Computed values

formula & case & functional & remark & reverse activation barrier from the separately adsorbed products [eV] \\
\hline
reaction SiCH3* + H* → CH4* + Si* on Si-terminated tetragonal MoSi2(112) precovered with 14.5 O per nm² & 1.24 nm² of surface per periodic cell & optB88-vdW//rev-vdW-DF2 & the same calculation in rev-vdW-DF2 missed its lab check on clean surfaces' barriers; the surface itself rearranges; the layer rearranges into a higher form than its reference, and a lower one may exist; the layer has a lower arrangement that the search missed; may include a further rebuilding of the surface; the products may have a lower form, or attract & 0.98 \\